At the HSE06 on r²SCAN geometries level, an O atom (of a hydroxyl; neighbours In at 2.08 Å (which has 6 O), In at 2.16 Å (5 O); H at 0.981 Å; 0.98 Å from the defect) at interstitial H (charge -1; as a hydroxyl; nearest metals Ga at 2.4 Å, Ga at 2.4 Å, In at 2.6 Å, In at 2.7 Å and In at 2.9 Å) in a-InGaZnO$_{4}$ model prepared by cooling at 3 K/ps (remark: such values missed their lab check; a learned potential made the glass; metals trap two of the electrons, and in HSE06 such forms are almost never as stable as charge +1; the sign means little, as η is near 1) shows a ¹⁷O quadrupolar coupling constant C_Q of 6.77 MHz and an asymmetry η$_{Q}$ of the quadrupole coupling tensor of 0.83.
At the PBE0-D3(BJ)//ωB97X-D3(BJ) level, the gas-phase ion-pair formation e⁻ + CH3CHF2 → CH3CHF⁺ + F⁻ + e⁻ (parent molecule: 1,1-difluoroethane) (remark: not checked against measurements) shows a 0 K thermochemical threshold energy of 9.71 eV.
At the RPBE level, the Va$_{W}$ defect in cubic tungsten in Im-3m, no. 229 (remark: the same calculation in PBEsol missed its lab check) shows an isotropic elastic dipole (positive for lattice expansion) of -10.6 eV.
At the r²SCAN+rVV10 level, Si$_{5}$H$_{12}$ adsorbed on the clean Cu(111) surface (undissociated, 1.14 molecules/nm²) (remark: partly dissociated, with a bond stretched by over 18%; at best metastable, as a reacted form is lower in r2SCAN+rVV10) shows a shortest Si_ads–Cu_surf bond distance of 2.30 angstrom, a shortest H_ads–Cu_surf bond distance of 1.64 angstrom, a largest change in Si-Si bond length on adsorption of 0.426 angstrom and a largest-magnitude change in Si-H bond length on adsorption (signed) of 0.172 angstrom.
According to r²SCAN+rVV10, a single Cu adatom on Ta(100) (remark: this method missed its lab check on barriers) has an E$_{a}$ for hopping along the fast-diffusion direction of 0.747 eV.
According to r²SCAN+rVV10, the etch step HCl(g) → Cl (on 1 Al) + H (on 1 N) (HCl splitting its H-Cl bond, starting over Al and N) on bare AlN(10-10) (0.93 nm² cell) (remark: not checked against measurements) has an energy of reaction (infinitely separated reactants to product) of -3.29 eV and an energy of the same dissociation (from the separated reactants to its lowest product found, which may be bonded otherwise than in the equation) of -3.51 eV.
According to HSE, Cl on N's site in a stack of orthorhombic Hf0.5Zr0.5O2 between TiN(111) electrodes with 5.6 more O per nm² (0.9 Å inside the electrode from interface 1, at a site bonded to 6 Ti, 6.3×10¹³ per cm²) (remark: one site in one model; run without spin) has a net atomic charge of Cl from Bader analysis of -0.91 e.
According to B3LYP-D4/C-PCM, the transition state in the aqueous cleavage of the Al-N bond of [Al(OH)3-NH2]⁻ (a cluster model of AlN in an alkali) by water (3 further explicit waters, in pure water, hydrolysis; at this point: Al-N breaks) has an Al–N(leaving group) distance of 2.785 angstrom and a magnitude of the imaginary wavenumber of 95 1/cm.
At the harmonic transition-state theory on r²SCAN+rVV10//rev-vdW-DF2 level, RuF* → Ru* + F* on O-precovered Ru(0001) (11.8 O/nm²) (in-plane cell area 1.02 nm²) (remark: the same calculation in rev-vdW-DF2 missed its lab check on clean surfaces' barriers) shows a log10 of the forward rate constant in s⁻¹ at 200 °C of 0.2, a log10 of the forward rate constant in s⁻¹ at 300 °C of 2.3 and a log10 of the forward rate constant in s⁻¹ at 400 °C of 3.7.
At the r²SCAN-D4//ωB97X-D3(BJ) level, non-resonant production of the Cr⁺/Cl⁻ ion pair by electron impact on gaseous CrCl (remark: not checked against measurements) shows a 0 K thermochemical threshold energy of 7.64 eV.
At the rev-vdW-DF2//r²SCAN+rVV10 level, the reaction N(surface) + 3/2 F2(g) → 3 F(surface) + 1/2 N2(g) on initially clean (100) surface of TiN after 5.6 N per nm² have each been replaced by 3 F (surface area of 0.71 nm² per cell) (remark: not checked against measurements; a rebuilt layer, which a real surface needn't reach) shows a mean reaction energy between zero coverage and this coverage of -10.48 eV.
According to ωB97M-V//ωB97X-D3(BJ), the gas-phase abstraction Nb((CH3)3CN)(N(CH3)2)3 + H → Nb((CH3)3CN)(CH3NCH2)(N(CH3)2)2 + H2 has an Eckart transmission coefficient for the highest-energy transition state at 100 °C of 2.1, an Eckart transmission coefficient for the highest-energy transition state at 200 °C of 1.6, an Eckart transmission coefficient for the highest-energy transition state at 300 °C of 1.4 and an Eckart transmission coefficient for the highest-energy transition state at 400 °C of 1.3.
At the r²SCAN ΔSCF on r²SCAN+rVV10 geometries level, a surface N atom (bonded to 2 Si, and to Si of the adsorbate; 0.1 Å below the adsorbate-free surface's top heavy atom) beside reacted SiMe3(NMe2) (split into C4H11NSi (on N and Si), H (on N) and CH3 (on Si)) on bare (0001)-oriented β-Si$_{3}$N$_{4}$ surface (coverage 0.67 × 10¹⁴ cm⁻²) (remark: its lab check passed, but had no case like this; the surface is metastable, as it has a lower form; other products may be lower) shows a N 1s binding energy (referenced to the vacuum level of the adsorbate-free surface, calibrated to one measured line) of 403.45 eV, a N 1s chemical shift referenced to the substrate's own N 1s line of 0.81 eV, an initial-state contribution to the N 1s core-level shift relative to the substrate peak of 0.94 eV and a screening component of the substrate-referenced nitrogen 1s binding-energy shift of -0.13 eV.
At the r²SCAN level, an O atom (bonded to 2 Ga and 1 Zn; 2.77 Å from the defect) at interstitial H (charge -1; as a hydroxyl; nearest metals Ga at 2.4 Å, Zn at 2.5 Å, Zn at 2.6 Å, Ga at 2.8 Å and Ga at 3.0 Å) in amorphous In-Ga-Zn oxide (In:Ga:Zn = 1:1:4) (remark: such values missed their lab check; a learned potential made the glass; it may ionize in a larger cell; metals trap two of the electrons, and in HSE06 such forms are almost never as stable as charge +1) shows a ¹⁷O quadrupolar coupling constant C_Q of 5.14 MHz and an asymmetry η$_{Q}$ of the quadrupole coupling tensor of 0.37.
At the r²SCAN molecular dynamics level, the recoil ejection of GeH from the surface of Ge(110), with one H on each top Ge atom (kick along the outward normal to the group GeH as a whole, which has 3 Ge-Ge bonds to the surface and whose Ge lies 1.26 Å below the highest atom, 1.36 nm² cell at 0 K, one trajectory after a recoil of 8.827 eV) shows a Δz of GeH at 123.99 fs of 3.53 angstrom and a Δz of GeH at 164.19 fs of 4.00 angstrom.
At the LDA on r²SCAN+rVV10 geometries level, a free-standing (001) film of 6 cation layers cut from polar orthorhombic (Pca21) HfO2 (polar axis c, 1×2 cell, with 3 × (OH⁻ added on the positive face and H⁺ added on the negative face) per 52 Å² cell) (remark: not checked against measurements; includes the effect of the field from its faces' net charge; rough, as the bare film leaves this phase) shows a H$_{2}$O uptake energy of the bare film, normalised to the number of charge pairs placed on its faces (negative if favourable) of -2.089 eV.